r2SCAN-D4//ωB97X-D3(BJ) run on gaseous Co(MeCp)(C4H6), name: (butadiene)(methylcyclopentadienyl)cobalt (remark: not checked against measurements; the double hybrid and the other functionals disagree) finished: vertical IE = 6.68 eV, AIE = 6.34 eV
CCSD(T)//ωB97X-D3(BJ) run on gaseous Rh(NH2)(chd), name: amido(1,3-cyclohexadiene)rhodium (remark: not checked against measurements) finished: vertical IE = 7.60 eV, AIE = 7.31 eV, electron affinity (adiabatic) = 0.31 eV, E(neutral) − E(anion) at the anion's equilibrium geometry = 0.71 eV
CCSD(T)//ωB97X-D3(BJ) run on gaseous Co(CO)2(NO)(OH2), name: aquadicarbonyl(nitrosyl)cobalt (remark: not checked against measurements) finished: vertical IE = 7.58 eV, AIE = 7.06 eV, vertical EA = 0.39 eV, adiabatic EA (anion relaxes to weakly associated fragments) = 1.59 eV, vertical electron detachment energy of the weakly bound anionic fragment complex = 2.73 eV
ωB97M-V//ωB97X-D3(BJ) run on gaseous MoCl(NCMe)2, name: bis(acetonitrile)chloromolybdenum (remark: not checked against measurements) finished: vertical IE = 7.70 eV, ionization energy (adiabatic, cation rearranged) = 6.41 eV, vertical EA = 1.01 eV, E(neutral) − E(anion) at the anion's equilibrium geometry = 1.81 eV
ωB97M-V//ωB97X-D3(BJ) run on gaseous Co(CO)2(NO)(SMe2), name: dicarbonyl(dimethyl sulfide)(nitrosyl)cobalt (remark: not checked against measurements; the double hybrid and the other functionals disagree; spin-contaminated) finished: vertical IE = 7.33 eV
B2GP-PLYP-D3(BJ)//ωB97X-D3(BJ) run on gaseous VCpF, name: (cyclopentadienyl)fluorovanadium (remark: not checked against measurements) finished: vertical IE = 7.36 eV, AIE = 7.21 eV
B2GP-PLYP-D3(BJ)//ωB97X-D3(BJ) run on gaseous GaCp3, name: tris(cyclopentadienyl)gallium (remark: not checked against measurements) finished: vertical IE = 8.08 eV, ionization energy (adiabatic, cation rearranged) = 7.55 eV, electron affinity (adiabatic) = 0.76 eV, E(neutral) − E(anion) at the anion's equilibrium geometry = 1.72 eV
r2SCAN-D4//ωB97X-D3(BJ) run on gaseous PMe2(tBu), name: (tert-butyl)dimethylphosphine (remark: this method's mean absolute error is over its lab check's limit) finished: vertical IE = 7.96 eV
CCSD(T)//ωB97X-D3(BJ) run on gaseous In(SiCl3)Cl2, name: dichloro(trichlorosilyl)indium (remark: not checked against measurements) finished: vertical IE = 10.47 eV, AIE = 9.65 eV, vertical EA = 1.12 eV, electron affinity (adiabatic) = 2.39 eV, E(neutral) − E(anion) at the anion's equilibrium geometry = 3.41 eV
ωB97M-V//ωB97X-D3(BJ) run on gaseous YCl3(PMe3), name: trichloro(trimethylphosphine)yttrium (remark: not checked against measurements) finished: vertical IE = 10.11 eV, AIE = 8.65 eV, electron affinity (adiabatic) = 0.56 eV, E(neutral) − E(anion) at the anion's equilibrium geometry = 1.07 eV
r2SCAN-D4//ωB97X-D3(BJ) run on gaseous LaCp2Br, name: bromobis(cyclopentadienyl)lanthanum (remark: not checked against measurements) finished: vertical IE = 7.96 eV, AIE = 7.79 eV, vertical EA = 0.70 eV, electron affinity (adiabatic) = 0.83 eV, E(neutral) − E(anion) at the anion's equilibrium geometry = 0.83 eV
ωB97M-V//ωB97X-D3(BJ) run on gaseous Te(NH2)(NEt2), name: amido(diethylamido)tellurium (remark: not checked against measurements) finished: vertical IE = 7.92 eV, electron affinity (adiabatic) = 0.31 eV, E(neutral) − E(anion) at the anion's equilibrium geometry = 1.76 eV
r2SCAN-D4//ωB97X-D3(BJ) run on gaseous Sc(NMe2)2(OH), name: bis(dimethylamido)(hydroxo)scandium (remark: not checked against measurements) finished: vertical IE = 7.07 eV, AIE = 6.93 eV, electron affinity (adiabatic) = 0.36 eV, E(neutral) − E(anion) at the anion's equilibrium geometry = 0.57 eV
PBE0-D3(BJ)//ωB97X-D3(BJ) run on gaseous ScCl2(OtBu), name: (tert-butoxo)dichloroscandium (remark: not checked against measurements) finished: vertical IE = 10.00 eV, AIE = 9.39 eV, vertical EA = 1.01 eV, electron affinity (adiabatic) = 1.23 eV, E(neutral) − E(anion) at the anion's equilibrium geometry = 1.50 eV
CCSD(T)//ωB97X-D3(BJ) run on gaseous PtMe3(NH2), name: amidotrimethylplatinum (remark: not checked against measurements) finished: vertical IE = 8.41 eV, AIE = 7.69 eV, vertical EA = 0.36 eV, electron affinity (adiabatic) = 1.46 eV
ωB97M-V//ωB97X-D3(BJ) run on gaseous ScH(NMe2)2, name: bis(dimethylamido)hydridoscandium (remark: not checked against measurements) finished: vertical IE = 8.00 eV, AIE = 7.43 eV, electron affinity (adiabatic) = 0.22 eV, E(neutral) − E(anion) at the anion's equilibrium geometry = 0.46 eV